(101) surface of α-cristobalite SiO₂ with 4.9 Q³ silanols per nm², reaction O-AlMeCl* + N2H4 → O-AlCl(NHNH2)* + CH4 (co-reactant's ligand exchange; following O-H* + AlMe2Cl → O-AlMeCl* + CH4; the grafted Al is bonded to one O and one OH of the surface), periodic cell with a 1.63 nm² cross section
functional: r²SCAN+rVV10
position of the slab's highest filled level on the vacuum scale following the reaction and release of any volatile product: -6.27 eV
E_LUMO − E_vac of the slab after reaction, with any gaseous byproduct removed: -1.80 eV
outward dipole of the supercell after the reaction and removal of any gaseous by-product, minus that of the pre-reaction surface: 0.14 e Å

SiHOCH(CH₃)₂/Ti₅Si₃(0001) with mixed Si/Ti termination
functional: rev-vdW-DF2
remark: the program warned about an electronic state
shortest interfacial O–Ti bond, adsorbate O to surface Ti: 2.03 Å
shortest interfacial Si–Ti bond, adsorbate Si to surface Ti: 2.46 Å
shortest interfacial H–Ti bond, adsorbate H to surface Ti: 2.00 Å
internal C-C bond length of the adsorbate: 1.52 Å
intramolecular C–O bond length of the adsorbed species: 1.46 Å
intramolecular O–Si bond length of the adsorbed species: 1.78 Å

reaction Al(N(CH3)2)(Me-amd)* → Al(N(CH3)2)* + Me-amd* on Al-terminated Ni2Al3(10-11), Me-amd: N,N'-dimethylacetamidinate
functional: optB88-vdW//rev-vdW-DF2
remark: the same calculation in rev-vdW-DF2 missed its lab check
activation energy from the adsorbed reactant: 0.79 eV

O(2×2)/Ru(0001) surface with hcp-site O at 1/4 ML coverage, C atom (in CH3; bonded to 3 H, and to Ru of the surface) of the adsorbed product of the step InMe3 → InMe2* + Me*, adsorbate coverage of 0.99 per nm²
functional: r²SCAN on r²SCAN+rVV10 geometries
remark: the product may have lower forms
Bader charge on C in the ground state: -0.30 e
Q_Bader of C (final state, incl. core-hole charge): -1.14 e
change in adsorbate Bader electron population from the ground state to the core-hole state (overestimates electron transfer): 0.60